First-principles data

| Crystal | Space group | Functional | Largest atomic magnetic moment [μ_B] | Saturation magnetic polarisation J_s [T] | min(E_non-FM) − E_FM [meV per magnetic atom] |
|---|---|---|---|---|---|
| WBO3 | P6_3/m | r2SCAN+U | 1.51 | 0.00 | -180 |
| CuTa2O6 | P21/c | r2SCAN | 0.70 | 0.00 | -2 |